| Formula | Space group | System | Functional | Remark | Result | observed |
|---|---|---|---|---|---|---|
| TiNb₂WAl₁₂ | Cmm2 | - | DFT-LDA | - | density of states within about 0.4 eV of the Fermi energy 0.222 states/eV per atom | - |
| YRh₅SnP₂ | P4/mmm | silicon-on-tin substitution, 1 in 4 | GGA-PBEsol | - | substitution energy 0.2 eV | - |
| chalcopyrite silver indium sulfide | - | silicon-on-indium substitution, 1 in 8 | HSE06 hybrid DFT | - | computed max. energy gap near E_F 1.512 eV; computed occupied-unoccupied gap 0.000 eV | undoped AgInS2 (chalcopyrite, I-42d): band gap = 1.87 eV (direct) |
| (101̄0)-oriented Ru₂Ir₂CuAl₃ surface | R3̄m | 4.9 Å film | GGA-PBEsol | - | density of states within about 0.2 eV of the Fermi energy 1.286 states/eV per atom | - |
| Cd₃Hg₂Se₄Te | P1 | copper-on-mercury substitution (next to 2 Se and 2 Te), 1 in 6 | B3LYP | - | computed max. energy gap near E_F 0.329 eV; computed occupied-unoccupied gap 0.000 eV | - |
| BeZn3S4 | I-42m | (100) surface, 10.5 Å film | vdW-DF2 | doubtful: it includes the strain energy of another functional's geometry | E_surf 1.3 J/m^2 | - |
| (112̄0)-oriented HfTiNi₂ surface | R3̄m | 8.3 Å film | HSE06 hybrid DFT | doubtful: it includes the strain energy of another functional's geometry | E_surf 2.0 J/m^2 | - |
| Pb₇S₂Se₂Te₃ | C2/m | - | HSE06 hybrid DFT | - | computed max. energy gap near E_F 0.928 eV; computed occupied-unoccupied gap 0.928 eV | - |
| ZnBr2 | P42/nmc | Ga substituting for Zn, 1 in 8 | r2SCAN+D3(BJ) | - | total spin magnetic moment of the cell 1 Bohr magnetons; maximum local spin moment 0.325 Bohr magnetons | - |
| Y₂Co₂Ga | C2/c | - | vdW-DF-cx | - | density of states within about 0.4 eV of the Fermi energy 0.869 states/eV per atom; spin polarisation of the electronic states near the Fermi level -7.18 %; maximum local spin moment 0.305 Bohr magnetons | - |
| (101̄1)-oriented V₇Co₆ surface | R3̄m | 8.0 Å film | DFT-LDA | - | work function Φ 4.7 eV | - |
| Ga₃Al₅P₅As₃ | Cm | neutral missing gallium atom (site 3 of 3), 32-atom cell, from the pure elements | r2SCAN meta-GGA | doubtful | formation energy E_f 4.1 eV | - |
| InGa₇Te₃Se₅ | P3m1 | phosphorus-on-selenium substitution (site 3 of 5), 1 in 15 | r2SCAN+D4 | doubtful | total spin magnetic moment of the cell 0.118 Bohr magnetons; maximum local spin moment 0.034 Bohr magnetons | - |
| Mn6IrCo | P-6m2 | neutral Mn vacancy (site 2 of 2), 24-atom cell | optB88-vdW | - | density of states within about 0.4 eV of the Fermi energy 1.243 states/eV per atom | - |
| Hg4TeSO8 | P2 | sheet, 2 layers | r2SCAN+D3(BJ) | - | computed energy band gap 2.1 eV | - |
| ZrTaC₂ | P3m1 | - | BLYP | - | density of states within about 0.4 eV of the Fermi energy 0.272 states/eV per atom | - |